Calculated properties

delafossite CuRhO2 (space group R-3m, No. 166), temperature: 300 | Boltzmann equation in r²SCAN | κl,avg at room temperature (r²SCAN) 80.0 W/(m·K) | 300 K lattice thermal conductivity (LTC) in the lowest-κ direction from r2SCAN Boltzmann transport calculations 79.87 W/(m·K) | r2SCAN Boltzmann-transport lattice thermal conductivity anisotropy (highest/lowest direction) at room temperature 1.01 | mean fractional phonon linewidth at room temperature from r²SCAN Boltzmann transport calculations 0.5 % | relative coherence contribution to the lattice thermal conductivity at room temperature (BTE, r2SCAN) 0.0 %
LiNbO3-type MgTiO3 (space group R3c, No. 161), temperature: 300 | Boltzmann equation in r²SCAN | κl,avg at room temperature (r²SCAN) 12.5 W/(m·K) [measured: MgTiO3 (R-3): thermal conductivity 7.53 W/(m K) (commercial dielectric ceramic grade)]